Calculated properties

Compound; Space group; Case; Theory; Remark; Result
β-Ga2O3; C2/m; interstitial Cu, charge +1, no free-carrier scattering, 1e20 defects/cm³, axes b < c < a; r2SCAN + T-matrix and Boltzmann transport; "this method missed its lab check on dopants that give free carriers; the defect's scattering is probably a little low"; "κph (∥ a, 300 K) 12.1 W/mK; κL along b at 300 K 18.9 W/mK; phonon thermal conductivity normal to the (001) plane at 300 K 15.6 W/mK"
isolated slab with 8 metal-atom layers built from bulk non-polar Pbcn HfO2 in the (100) orientation; -; indices in the a, b, c = 4.9, 5.7, 5.2 Å setting, adsorbate-free; LDA on r2SCAN+rVV10 geometries; not checked against measurements; "specific surface energy (mean of both faces) 2.1 J m-2; energy with respect to the bulk monoclinic (P21/c) phase 678.8 meV per cation; total energy of the corresponding bulk phase relative to the bulk m-phase (P21/c) 184.9 meV per cation; abs(E_vac(top face) − E_vac(bottom face)) 0.00 eV"
zinc-blende boron phosphide; -; P-site Cl, q = +2, defect density 1×10²⁰ cm⁻³, without phonon-carrier scattering; HSE06 (partly with r2SCAN force constants) + T-matrix and Boltzmann transport; "the same calculation in r2SCAN missed its lab check on dopants that give free carriers; from a small supercell, whose images affect the defect strongly"; "average phonon-defect scattering rate at 1.5 THz due to force-constant changes only 0.32 ns⁻¹; average phonon-defect scattering rate at 2 THz due to force-constant changes only 1.2 ns⁻¹; average phonon-defect scattering rate at 3 THz due to force-constant changes only 10 ns⁻¹; average phonon-defect scattering rate at 4 THz due to force-constant changes only 190 ns⁻¹; average phonon-defect scattering rate at 6 THz due to force-constant changes only 45 ns⁻¹; average phonon-defect scattering rate at 8 THz due to force-constant changes only 80 ns⁻¹"
Si–N bond cleavage by aqueous HF2⁻ in the silicon nitride cluster model Si(OH)3-NHSiH3; -; 1 M etchant, 3 more waters treated explicitly, associative channel; ωB97M-V/C-PCM//B3LYP-D4; this method missed its lab check; "G(reactant complex) − G(separated reactants) at 25 °C 7.4 kJ/mol; G(TS1) − G(separated reactants) for Si–F bond formation with H transfer at 25 °C 48.6 kJ/mol; free-energy difference at 25 °C (first intermediate, an adduct, minus separated reactants) 28.3 kJ/mol; G_rel of the 2nd TS (2 H transfers, T = 25 °C, zero at isolated reactants) 62.3 kJ/mol; ΔG of the second intermediate vs. separated reactants (adduct, 25 °C) 5.5 kJ/mol; TS3 free energy vs. free reactants (Si-N bond rupture, 25 °C) 9.4 kJ/mol"
Hf(OEt)4 adsorbed on α-cristobalite SiO2(101) with 4.9 single silanols per nm²; -; coverage 0.61 per nm², reacted: HfC8H21O4 (with H from the surface, on O); ωB97M-V//r2SCAN+rVV10; "the same calculation in r2SCAN+rVV10 missed its lab check; counts from the monomer, though the vapour can be largely dimers; other products may be lower"; reactive adsorption energy E_ads vs. gas-phase adsorbate (more negative = stronger binding) -2.30 eV
InGaZnO4 with an amorphous structure; -; "Zn atom (bonded to 4 O; 3.97 Å from the defect) at an O vacancy (charge +2; the missing O was bonded to 2 In and 1 Zn; nearest metals In at 2.2 Å, Ga at 2.4 Å, Zn at 2.7 Å, Ga at 3.0 Å and In at 3.0 Å)"; r²SCAN; "such values missed their lab check; a learned potential made the glass"; "⁶⁷Zn quadrupole coupling C_Q (eQV_zz/h) 25.8 MHz; η (EFG) 0.24"
substitutional hydrogen on an oxygen site, H_O, in amorphous indium gallium zinc oxide (In:Ga:Zn = 1:2:1); -; site average; DD-PBE0; "a learned potential made the glass; not checked against measurements; leaves out levels buried in the valence band, so may be too shallow; some of its traps are shallow in r2SCAN, and may ionise in a larger cell"; filled Kohn-Sham defect level relative to the conduction band minimum, charge -1 -2.08 eV
Ir; Fm-3m; free-standing 2.22 nm thick (111) film, 10 atomic layers, 300 K, current along [10-1]; PBEsol on rescaled r2SCAN geometries; not checked against measurements; "Sharvin conductance per width GSh/W at a Fermi-level offset of -0.2 eV 50.4 G₀/nm; Sharvin conductance per width GSh/W at a Fermi-level offset of -0.1 eV 50.2 G₀/nm; Sharvin conductance per width GSh/W at a Fermi-level offset of +0.1 eV 51.3 G₀/nm; Sharvin conductance per width GSh/W at a Fermi-level offset of +0.2 eV 48.1 G₀/nm"
4H-SiC; P63mc; Mg on Si's site next to interstitial H, 4H polytype, charge 0, spin 1/2, on the quasi-cubic site of Si, about C1 symmetry, nucleus: C with 3 Si at 1.85 to 1.87 Å and 1 Mg at 2.07 Å, with the most spin; DD-PBE0 on HSE06 geometries; -; "¹³C Fermi contact term a 35.1 MHz; ¹³C anisotropic hyperfine parameter b (A∥ = a + 2b) 40.1 MHz; atomic spin population (Voronoi partitioning) 0.411 electrons"
pristine (10-10) facet of hexagonal wurtzite ZnO; -; etch step CF4(g) → CF3 (on 1 O) + F (on 2 Zn) (CF4 breaking its C-F bond), simulation cell of 1.34 nm²; rev-vdW-DF2//r2SCAN+rVV10; not checked against measurements; "pre-reaction adsorption energy (negative = favorable) -0.21 eV; E_rxn (product minus isolated reactants) -1.42 eV"
amorphous phase of In-Ga-Zn-O with 1:3:2 cation stoichiometry; -; "O atom (bonded to 1 In, 1 Ga and 2 Zn; 2.84 Å from the defect) at interstitial H (charge -1; as a hydroxyl; nearest metals Ga at 2.4 Å, Zn at 2.6 Å, In at 3.0 Å, Ga at 3.1 Å and Zn at 3.3 Å)"; HSE06 on r2SCAN geometries; "such values missed their lab check; a learned potential made the glass; metals trap two of the electrons, and in HSE06 such forms are almost never as stable as charge +1; includes a lasting rearrangement of the glass"; ¹⁷O QCC (C_Q) 2.02 MHz
clean (111) surface of copper in comparison with amorphous SiO2 bearing 4.1 OH per square nanometer; -; "initial uptake of tetraisopropoxohafnium after the inhibitor aniline (100 Pa; a layer with a one-molecule gap in each cell wherever it stays), p_precursor = 10 Pa"; transition-state theory on optB88-vdW//r2SCAN+rVV10 (no better than guessing on published processes); "r2SCAN+rVV10 missed its lab check on sticking probabilities; first steps on ideal surfaces, not a film's selectivity; one patch of a glass that a learned potential made; the slab has a lower form; this approach missed its lab check on selectivity; uptake on Cu(111) is rough"; decadic logarithm of the uptake rate ratio r(Cu(111))/r(SiO2) at 150 °C 0.0
non-crystalline In-Zn oxide of metal composition In:Zn = 5:1; -; "In atom (bonded to 5 O; to 6 O without the defect; 2.49 Å from the defect) at an O vacancy holding one H (charge +1; as H on metal; the missing O was bonded to 3 In; nearest metals In at 2.1 Å, In at 2.3 Å, In at 2.5 Å, In at 3.1 Å and In at 3.2 Å)"; LAK on r2SCAN geometries; "such values missed their lab check, which had only other elements; a learned potential made the glass; the sign means little, as η is near 1"; ¹¹⁵In NMR quadrupolar coupling parameter C_Q -234 MHz
BF3 on Ru(0001); -; -; detailed balance with unit sticking on r2SCAN+rVV10//rev-vdW-DF2; the same calculation in rev-vdW-DF2 missed its lab check on binding energies; "log10 k_des (s⁻¹) at 200 °C 11.6; log10 k_des (s⁻¹) at 300 °C 12.0; log10 k_des (s⁻¹) at 400 °C 12.2"
amorphous phase of In-Ga-Zn-O with 1:1:2 cation stoichiometry; -; "O atom (of a hydroxyl; neighbours Zn at 1.93 Å (which has 4 O), Ga at 1.99 Å (5 O); H at 0.991 Å; 0.99 Å from the defect) at interstitial H (charge -1; as a hydroxyl; nearest metals Zn at 2.3 Å, Zn at 2.3 Å, Ga at 2.5 Å, Ga at 2.8 Å and In at 3.0 Å)"; HSE06 ΔSCF on r2SCAN geometries; "a learned potential made the glass; metals trap two of the electrons, and in HSE06 such forms are almost never as stable as charge +1; without the cell's charged background, about 0.2 eV higher per unit of positive charge"; oxygen 1s core-level binding energy minus its mean value in the film without defects 0.43 eV
adlayer of tmm on Ru/Si-terminated CsCl-type RuSi(110); -; 0.97 nm² cell, tmm: trimethylenemethane; optB88-vdW//rev-vdW-DF2; "not checked against measurements; the surface itself rearranges; a forced packing, past saturation"; ΔEf per adsorbate at 6.2 nm^-2 vs. CH4(g) and H2(g), mean 5.55 eV